Crystal	Space group	Case	Method	Remark	Volume [Å³/atom]
Sc5PSe4	I4/m	-0.8% uniaxial strain along [100]	DFT-r2SCAN	-	20
PdPtFe6 intermetallic	No. 187	-	DFT-PBEsol	doubtful: it relaxed to a cell whose proportions differ from the given one's by over 8%	11
Hf1 S3 Se1 Ti1	No. 6	(100) biaxial strain, ε = +0.5%	r²SCAN+D3(BJ)	-	22
RbKSnCl6	I-4	-	DFT-PBEsol	-	28
Al2AgCu4 intermetallic	No. 160	-	DFT-r2SCAN	-	13
barium tin germanide Ba4Sn3Ge9	No. 8	+1.6% axial strain in the [001] direction	DFT-HSE06	-	27
CdSnSTe	I-4m2	-	PET-OMat-S (machine-learned potential)	-	27
Al3 O14 Sb1 Si2 Sr3	No. 150	(0001) biaxial strain, ε = +1.5%	MACE-MPA-0 (machine-learned potential)	-	13
hafnium titanium silicide HfTi3Si4	No. 47	-3% axial strain in the [100] direction	DFT-PBEsol	-	15
C1 Fe1 Ir1 Mg1 Ru1	No. 47	-	DFT (LDA)	not the ground state; doubtful	12
ruthenium palladium iridium silicide RuPd3Ir2Si3	No. 38	-	PET-OMat-S (machine-learned potential)	-	14
MnGa2Al6 intermetallic	No. 189	-2% axial strain in the [0001] direction	DFT-HSE06	-	15